Computed values

With GGA-PBEsol, we obtain for a Ni atom occupying a Hf lattice site (NiHf) in monoclinic HfO2 (defect charge -2, spin magnetic moment 2 μB) a d(Ni–O) for the 7th nearest O atom of 2.70 Å and a k_stretch(Ni–O) for the 7th nearest O of -0.5 eV/Å².